DFT results

| formula | functional | result |
|---|---|---|
| trigonal Ge$_2$As$_2$Te$_5$ (0001)/HfO$_2$ (100) [Pca2$_1$] stack | r2SCAN+rVV10 | ideal work of separation 0.376 J m-2; shortest film–substrate distance 3.08 Å; potential step due to the interface dipole -0.463 eV |
| 1L-SrFI/1L-CdPSe$_3$ | r2SCAN+rVV10 with HSE06 band edges | conduction band discontinuity ΔE$_c$ (positive if higher in SrFI) 2.08 eV |
| monoclinic Nb$_2$O$_5$ (111)/tetragonal TeO$_2$ (110) heterojunction | r2SCAN+rVV10 with HSE06 band edges | valence band discontinuity ΔE$_v$ (positive if higher in Nb$_2$O$_5$) -1.22 eV; conduction band discontinuity ΔE$_c$ (positive if higher in Nb$_2$O$_5$) -1.24 eV |
| tetragonal CuInSe$_2$ (110)/orthorhombic ScAlN$_2$ (110) [wurtzite (10-10)] stack | r2SCAN+rVV10 | ideal work of separation 1.20 J m-2; shortest film–substrate distance 1.86 Å; potential step due to the interface dipole 1.36 eV |